First-principles data

We ran r²SCAN ΔSCF on r²SCAN+rVV10 geometries on a C atom (bonded to 2 H, C and Ga; one of 3 alike) of intact adsorbed GaEt3 on O-terminated TiN(111) (1 ML of O on the sites of the next N layer, with H on one third of the O atoms) (at a coverage of 1.08/nm²) (remark: not checked against measurements; an idealized termination) and found that its initial-state part of the C 1s shift (relative to C bonded to 2 H, C and Ga in gaseous GaEt3, after adding the adsorbate-free surface's work function) is -0.59 eV.
We ran scalar-relativistic MP2 on an isolated pair of neutral Nb and Ta atoms (lowest electronic state found, spin-unrestricted) (remark: unlike r2SCAN's) and found that its difference between the numbers of majority- and minority-spin electrons at 1.6 Å is 0.00 and its difference between the numbers of majority- and minority-spin electrons at 1.8 Å is 0.00.
When the gas-phase dissociative ionization e⁻ + IrFCl → IrCl + F⁺ + 2 e⁻ is calculated with r²SCAN-D4//ωB97X-D3(BJ) (remark: not checked against measurements), the 0 K thermochemical threshold energy is 22.40 eV.
When the surface reaction SiClF₃* → SiClF₂* + F* on the Si-terminated MnP-type RhSi(011) surface (axes b < a < c) is calculated with harmonic transition-state theory on rev-vdW-DF2 (remark: this method missed its lab check on barriers), the base-10 logarithm of the forward reaction rate constant in s⁻¹ at 200 °C is 4.5, the base-10 logarithm of the forward reaction rate constant in s⁻¹ at 300 °C is 5.9, the base-10 logarithm of the forward reaction rate constant in s⁻¹ at 400 °C is 6.8, the base-10 logarithm of the per-site reverse rate constant in s⁻¹ at 300 °C and unit coverages is -3.7 and the log10 of the reaction probability per gas-surface collision at 300 °C is -7.5.
We ran r²SCAN+rVV10 on (dimethylamino)trimethylsilane adsorbed on amorphous WO₃ with 4.1 × 10¹⁴ OH/cm² (model of W native oxide) (1.46 nm² supercell) (remark: not checked against measurements; one patch of a glass that a learned potential made) and found that its molecular adsorption energy (negative if bound) is -0.90 eV.
We ran r²SCAN with HSE06 band edges on a Cᵢ center in alpha-GaN (best-case growth conditions for incorporation, μ_C = 0 eV with the elemental standard state as zero) (remark: a lower state may be missing; not checked against measurements) and found that its defect formation energy of the +2 charge state for EF at the valence band edge is 2.01 eV, its defect formation energy of the +1 charge state for EF at the valence band edge is 3.48 eV, its defect formation energy of the 0 charge state for EF at the valence band edge is 5.79 eV, its defect formation energy of the -1 charge state for EF at the valence band edge is 8.79 eV and its midgap formation energy is 5.08 eV.
When a W_Al center in cubic Al₃Sc (space group Pm3̄m) is calculated with GGA-PBEsol (remark: not checked against measurements), the formation energy relative to the most stable W site in the extreme Al-rich limit, where a native defect has zero formation energy is 1.57 eV, the formation energy relative to the most stable W site in the extreme Sc-rich limit, where a native defect has zero formation energy is 0.00 eV and the defect formation energy relative to the lowest-energy W site, with chemical potentials halfway between their extremes is 0.00 eV.
When the elementary step HCOOH* + Cl* ⟶ HCOO* + HCl* on Cl-precovered Mo(110) at 8.0 Cl per nm² (surface cell area 1.12 nm²) is calculated with rev-vdW-DF2 (remark: the barrier may be far too high, as the path may not begin at the reactant's lowest pose; the layer rearranges into a higher form than its reference, and a lower one may exist), the breaking O-H bond distance at the TS is 1.32 Å, the H-Cl bond length in the transition state (forming bond) is 1.46 Å, the imaginary frequency of the transition state (magnitude, rigid slab) is 95 cm-1, the net adsorbate charge at the transition state from Bader analysis is -0.73 e and the ΔZPE‡ (forward) is -0.14 eV.
We ran r²SCAN-D4/SMD//B3LYP-D4 on the aqueous oxidation of the Si-C bond of Si(OSiH3)3-CH3 (a cluster model of a low-k organosilicate) by H2SO5 (3 further explicit waters, etchant at 1 mol/L, its parts already together, multistep oxidation) (remark: this method missed its lab check; the change with temperature is unreliable) and found that its log10 of the per-bond transition state theory rate in s⁻¹ at 80 °C with 1 M preformed etchant complex is -6.7 and its log10 of the per-bond transition state theory rate in s⁻¹ at 130 °C with 1 M preformed etchant complex is -5.6.
When an O atom (neighbours Ga at 1.84 Å (which has 4 O), Zn at 2.00 Å (4 O), In at 2.27 Å (5 O), In at 2.29 Å (5 O); 2.46 Å from the defect) at an O vacancy (charge +1; the missing O was bonded to 3 In and 1 Ga; nearest metals In at 1.9 Å, In at 2.0 Å, Ga at 2.4 Å, In at 2.8 Å and Zn at 3.3 Å) in amorphous InGaZnO_x (In/Ga/Zn molar ratio 2/1/1) is calculated with r²SCAN (remark: a learned potential made the glass; it may ionize in a larger cell; this form is never the stable one in HSE06), the s-orbital spin population in the atom's PAW sphere is 0.007 electrons and the atomic p spin population (PAW sphere) is 0.037 electrons.
We ran LAK on r²SCAN geometries on an In atom (bonded to 6 O; 2.92 Å from the defect) at interstitial H (charge -1; as a hydroxyl; nearest metals Zn at 2.3 Å, Zn at 2.5 Å, In at 2.7 Å, In at 2.9 Å and In at 2.9 Å) in amorphous ternary oxide containing indium and zinc in a mole ratio of 2 to 1 (remark: such values missed their lab check, which had only other elements; a learned potential made the glass; it may ionize in a larger cell; metals trap two of the electrons, and in HSE06 such forms are almost never as stable as charge +1; includes a lasting rearrangement of the glass) and found that its ¹¹⁵In NQCC (C_Q) is -303 MHz.
When a Na_Si center in 4H-SiC (neutral defects on silicon k sites in 4H, 3 unpaired spins each, orientationally averaged) is calculated with r²SCAN + T-matrix and Boltzmann transport (remark: this method missed its lab check; leaves out scattering by the defect's spin or reorientation; the change in the bonds probably reaches beyond the atoms calculated; rough, as it's largely extrapolated to long waves), the lattice part of the thermal conductivity at 300 K with 1 × 10²¹ defects per cm³ is 66.8 W/m-K.